According to DFT (r2SCAN), BeZn₄Se₃Te₂ (100) (Imm2) (thickness t = 6.1 Å) has an ionization potential of 5.51 eV.
At the DFT-PBEsol level, TiMnRh₂ (P4/mmm) (remark: without LO-TO splitting) shows a highest Γ-point phonon frequency of 295 cm^-1.
At the DFT-PBEsol level, NbCoNiAl (F-43m) shows a Debye temperature from elastic constants of 361.8 K.
At the mTASK level, CoNi₂Sn₄ (R-3m) shows a mean density of states in a window of roughly ±0.4 eV centred on EF of 0.486 states/eV per atom.
According to DFT (r2SCAN), Cu-site Zn in copper trifluoride (P6₃22) (1-in-6 replacement) has an a of 4.696 Å, a unit-cell parameter c of 4.437 Å, a mean dopant–neighbour distance over the 6 closest atoms of 1.948 Å and a relative change in volume per atom of -0.171 %.
At the PBEsol+DMFT level, Ta-site Cu in M'-type yttrium orthotantalate (1-in-4 replacement) shows a largest lasting magnetic moment of any d shell in the paramagnetic regime of 0.019 μB and a maximum instantaneous local moment of a d shell of 0.934 μB.
According to hybrid DFT (HSE06), Sn4Hg2Se3Te3 (Pm) has a median photon energy of the optical transitions of 2.744 eV.
According to MACE-MPA-0 (machine-learned potential), Y₂Fe₃Al (10-10) (P6₃/mmc) (thickness t = 4.5 Å) has a surface energy of 1.09 J/m².
According to DFT (LDA), Nb-site Sc in TiTaNb₂Co₈ (P-4m2) (1-in-4 replacement) (remark: doubtful) has a cell spin magnetic moment of 0.002 μB.
At the hybrid DFT (HSE06) level, Ti₂Ni₃Cu₃ (10-10) (R32) (thickness t = 5.9 Å) (remark: doubtful: it includes the strain energy of another functional's geometry) shows a surface energy of 2.15 J/m².
According to DFT (r2SCAN), PbSn₂SSe₂ (110) (I4/mmm) (thickness t = 11.8 Å) (remark: doubtful: it includes the strain energy of another functional's geometry) has a surface energy of 0.14 J/m².
At the optB86b-vdW level, Pb₃S₂Se (010) (C2/c) (thickness t = 19.0 Å) (remark: doubtful: it includes the strain energy of another functional's geometry) shows a surface energy of 0.59 J/m².
According to HSE12s, Ta2Nb3Fe (Cm) (remark: doubtful) has an energy of mixing ΔE_mix (reference states: Ta₅Fe and Nb₅Fe, both in space group C2/m) of 13.13 meV atom⁻¹.
At the r²SCAN+SOC level, the (110) surface of NbW2Ge2Si4 (I4mm) (4.6 Å film) shows a work function φ of 4.48 eV.
At the hybrid DFT (HSE06) level, Al₆AsSb₅ (100) (C2) (thickness t = 12.9 Å) shows a calculated bandgap of 1.26 eV.
At the PBEsol+D3(BJ) level, a two-dimensional structure of arsenic dioxide (Pnma) (1-layer slab) (remark: doubtful: it includes the strain energy of another functional's geometry) shows a formation energy per atom of -0.95 eV/atom.